Simulation summary

| Compound | Symmetry | Case | Method | Remark | Result |
|---|---|---|---|---|---|
| orthorhombic platinum silicide (PtSi) | Pnma | C at a vacancy of Pt near Pt on Si's site | DFT-PBEsol | the crystal distorts easily, so it may depend on the cell; may depend on the cell's size | ΔV_rel, 192-site supercell 2.9 Å3; nearest defect atom–Si distance 1.84 Å; Q_Bader(C), defect atom -1.66 e |
| orthorhombic hafnium oxide (HfO2) | Pca21 | La–C defect pair (LaHf–CO), most favourable atomic arrangement for each defect charge | DD-r²SCAN | not checked against measurements | defect relaxation volume in charge state -1 at EF = E_VBM 17.0 Å3; relaxation volume in charge state -1 with the Fermi level at the conduction band minimum 15.2 Å3; strain derivative of the defect formation energy, dE_f/dε, for biaxial tension in the (001) plane, q = -1, EF at the VBM -234 meV/%; strain sensitivity of the charged-state formation energy at the VBM, q = -1, uniaxial tensile stress along [100], signed per unit tensile strain -105 meV/% |
| rock salt magnesium oxide | - | Be interstitial (Be_i), ground-state configuration along the migration path | DFT-HSE06 | not checked against measurements | defect relaxation volume in charge state +2 at EF = E_VBM 11.1 Å3; relaxation volume in charge state +2 with the Fermi level at the conduction band minimum 31.7 Å3 |
| zinc blende gallium phosphide | - | O–Mg defect pair (OP–MgGa), most favourable atomic arrangement for each defect charge | DD-r²SCAN | not checked against measurements | defect relaxation volume in charge state -1 at EF = E_VBM -7.4 Å3; relaxation volume in charge state -1 with the Fermi level at the conduction band minimum -4.5 Å3; (dE_f/dε_∥)_min over orientations, (001) biaxial strain, tension positive, q = -1, EF = E_VBM 23 meV/%; (dE_f/dε_∥)_max over orientations, (001) biaxial strain, tension positive, q = -1, EF = E_VBM 98 meV/%; rate of change of the formation energy with uniaxial-stress tensile strain along [110], q = -1, Fermi energy at the valence band edge, lowest value over orientations -28 meV/%; upper limit over orientations of the formation energy vs. tensile strain slope, uniaxial stress along [110], charge -1, Fermi energy at the valence band edge 76 meV/% |
| HZO (HfZrO4) | Pc | Sr–N defect pair (SrHf–NO), ordered alloy, ground-state structure in each charge state | DD-r²SCAN | not checked against measurements | defect relaxation volume for q = 0 16.3 Å3 |
| 4H-silicon carbide | - | Sc–Mg defect pair (ScSi–MgSi), most favourable atomic arrangement for each defect charge | DFT-r2SCAN | the spin is unsure; not checked against measurements | defect relaxation volume for q = 0 16.7 Å3; slope of the defect formation energy versus biaxial strain in the (001) plane (tensile positive) for charge state 0 -474 meV/%; minimum ∂E_form/∂ε over orientations, uniaxial tension along [100] with lateral relaxation, charge state 0 -190 meV/%; maximum ∂E_form/∂ε over orientations, uniaxial tension along [100] with lateral relaxation, charge state 0 -188 meV/% |
| ZB indium phosphide | - | antisite In on the P sublattice (InP), most favourable atomic arrangement for each defect charge | DFT-HSE06 | - | defect relaxation volume in charge state -1 at EF = E_VBM 19.8 Å3; relaxation volume in charge state -1 with the Fermi level at the conduction band minimum 5.6 Å3; strain derivative of the defect formation energy, dE_f/dε, for biaxial tension in the (001) plane, q = -1, EF at the VBM -80 meV/%; rate of change of the formation energy with uniaxial-stress tensile strain along [110], q = -1, Fermi energy at the valence band edge, lowest value over orientations -60 meV/%; upper limit over orientations of the formation energy vs. tensile strain slope, uniaxial stress along [110], charge -1, Fermi energy at the valence band edge -19 meV/% |
| tetragonal zirconium silicate (ZrSiO4) | I41/amd | H–P defect pair (H_i–P_Si), most favourable atomic arrangement for each defect charge | DFT-HSE06 | not checked against measurements | defect relaxation volume in charge state -2 at EF = E_VBM 9.0 Å3; relaxation volume in charge state -2 with the Fermi level at the conduction band minimum 0.2 Å3; strain derivative of the defect formation energy, dE_f/dε, for biaxial tension in the (001) plane, q = -2, EF at the VBM -32 meV/%; rate of change of the formation energy with uniaxial-stress tensile strain along [100], q = -2, Fermi energy at the valence band edge, lowest value over orientations -23 meV/%; upper limit over orientations of the formation energy vs. tensile strain slope, uniaxial stress along [100], charge -2, Fermi energy at the valence band edge -7 meV/% |
| diamond cubic Si | Fd-3m | Ga on Si's site next to Se on Si's site, in its lowest form at each charge | DFT-HSE06 | - | defect relaxation volume in charge state +1 at EF = E_VBM 8.2 Å3; relaxation volume in charge state +1 with the Fermi level at the conduction band minimum 5.4 Å3; strain derivative of the defect formation energy, dE_f/dε, for biaxial tension in the (001) plane, q = +1, EF at the VBM -63 meV/%; strain sensitivity of the charged-state formation energy at the VBM, q = +1, uniaxial tensile stress along [110], signed per unit tensile strain -30 meV/% |
| alpha-quartz SiO2 | P3221 | Mg on Si's site next to interstitial Na, in its lowest form at each charge | DFT-HSE06 | depends on the cell's size; not checked against measurements | defect relaxation volume for q = 0 37.3 Å3 |
| ZrN | Fm-3m | S migration by the interstitial mechanism, at rest S takes a site of N and pushes that atom out, at the highest saddle for diffusion in three dimensions, S next to 4 N and 4 Zr, host N displaced off the lattice sites | DFT-r2SCAN | rough, from a coarse k-mesh | Ω_rel 27.7 Å3 |
| wurtzite AlN | P63mc | Mg on Al's site next to Mg on Al's site, in its lowest form at each charge | DFT-HSE06 | not checked against measurements | defect relaxation volume for q = 0 10.5 Å3; slope of the defect formation energy versus biaxial strain in the (001) plane (tensile positive) for charge state 0 -354 meV/%; minimum ∂E_form/∂ε over orientations, uniaxial tension along [100] with lateral relaxation, charge state 0 -130 meV/%; maximum ∂E_form/∂ε over orientations, uniaxial tension along [100] with lateral relaxation, charge state 0 -123 meV/% |
| α-alumina | - | Mg–Cl defect pair (MgAl–ClO), most favourable atomic arrangement for each defect charge | DFT-r2SCAN | not checked against measurements | defect relaxation volume for q = 0 15.2 Å3; slope of the defect formation energy versus biaxial strain in the (001) plane (tensile positive) for charge state 0 -392 meV/%; minimum ∂E_form/∂ε over orientations, uniaxial tension along [100] with lateral relaxation, charge state 0 -151 meV/%; maximum ∂E_form/∂ε over orientations, uniaxial tension along [100] with lateral relaxation, charge state 0 -123 meV/% |
| orthorhombic molybdenum mononitride (MoN) | Pnma | migration of the F interstitial, F at the maximum of the energy profile for [010] diffusion, with 2 Mo and 2 N as neighbors | DFT-r2SCAN | rough, from a coarse k-mesh | Ω_rel 15.1 Å3 |
| rhombohedral Al5Mo intermetallic | R-3c | vacancy–O defect pair (V_Al–O_i), vacancy on the 12c Al site, in a hole beside the vacant site | DFT-r2SCAN | - | ΔV_rel, 192-site supercell 4.4 Å3; nearest defect atom–Al distance 1.82 Å; separation between the O defect and the vacancy center 2.27 Å |
| orthorhombic titanium disilicide (TiSi2) | Fddd | V_Si–Ar complex, Ar coordination: 5 Ti + 9 Si | DFT-r2SCAN | rough, from a coarse k-mesh | Ω_rel 9.4 Å3 |